Simulation summary

OH-terminated α-cristobalite SiO2(101), 4.9 single SiOH/nm², reaction O-InMe2* + O3 → O-InMe(OOOMe)* (oxidant's insertion; following O-H* + InMe3 → O-InMe2* + CH4; the grafted In is bonded to one O and one OH of the surface), 1.63 nm² supercell | rev-vdW-DF2//r2SCAN+rVV10 (remark: not checked against measurements; one determinant describes ozone poorly; the surface has already gained unpaired spins) | activation barrier from the adsorbed state: 0.00 eV